compound	space group	system	functional	result
BaCuAuO4	C2/m	-	HSE06+D3	formation energy from the elements -1.06 eV/atom
(130)-oriented BaCuScS₃ surface	Cmcm	-	r2SCAN meta-GGA	E_surf 0.46 J/m2
zircon-type YAsO4	I41/amd	temperature: 300	Boltzmann equation in r²SCAN	BTE-calculated mean phonon thermal conductivity κph at 300 K using the r²SCAN functional 13.38 W m⁻¹ K⁻¹; smallest principal value of the lattice thermal conductivity tensor at 300 K from the Boltzmann transport equation with r²SCAN 11.08 W m⁻¹ K⁻¹; ratio of maximum to minimum directional lattice thermal conductivity at 300 K from the Boltzmann transport equation with the r2SCAN functional 1.62; mean relative phonon linewidth at 300 K (BTE, r2SCAN) 1.22 %; Wigner coherence term as a fraction of the total lattice thermal conductivity at 300 K (r2SCAN, Boltzmann transport) 3.31 %
ordered Hg₀.₅Cd₀.₂₅Zn₀.₂₅S	P4̄2m	-	r²SCAN+rVV10	bulk modulus B0 67 GPa